Calculated properties

Crystal	Symmetry	Method	Formation energy [eV/atom]	experiment
SnNiLa	C2/m	r²SCAN	-0.6	-
V2O5	Cc	r²SCAN	-2.5	V2O5 (Pmmn): formation enthalpy = -1551.3 kJ/mol (298 K)
LuAgTe2	R-3m	HSE06	-1.0	-
YNiSb2	P4/nmm	r²SCAN	-0.8	-